compound	symmetry	system	functional	remark	calculated electronic band gap [eV]
Ba2PtAuAl4	-	(010) surface slab, about 8 Å thick, orientation given in the ordered crystal's axes, with gallium in place of the outermost aluminum	HISS+SOC	-	0.0
KInAu2I4	No. 23	-	evGW@r2SCAN	doubtful: the step to a band edge, which was taken from another method's bands, may not hold here	4.1
HfNbAg	P4/nmm	-	GAM	-	0.0
Ti2Pt2AlSb	I-42d	-	PBEsol+DMFT	-	0.7
HfTa5Mo4	P4/mmm	(101) surface, 12.6 Å film	PBEsol	-	0.0
Ba2HfS2Se2(100) slab	No. 139	film 12.3 angstroms in thickness	r2SCAN+rVV10	-	1.0
CoPt3(11-20) slab	No. 166	film 6.8 angstroms in thickness	r²SCAN	-	0.0
Hf2TiRu	No. 123	-	PBEsol	-	0.0